Calculated properties

monoclinic SrHfFe4Ge4 (C2/m) was studied in DFT-LDA, where its density of states N(E) averaged over approximately EF ± 0.2 eV equals 0.711 states/eV per atom, its spin polarization near the Fermi level equals -6.29 % and its maximum local spin moment equals 1.741 μB.
Within DFT-LDA, In5Au2SnSb (Imm2) is found to have a density of states N(E) averaged over approximately EF ± 0.2 eV of 0.406 states/eV per atom.